Calculated properties

Within RPBE, RuSi (Pm-3m) (in shear on (112) along [11-1], other stresses relaxed) (remark: not checked against measurements; in r2SCAN an instability sets in before the peak) is found to have a γ_eng at τ_peak of 24.5 %.